Q: What does r2SCAN give for the Rh-Cu-Ga compound Rh<sub>3</sub>CuGa<sub>2</sub> (P-3m1, trigonal)?
A: The energy required to release solid Ga is 1.69 eV/atom.